Computed values

1. YGeTaO6 (P312, trigonal): r2SCAN ΔE relative to the P-31c configuration 2.263 meV/atom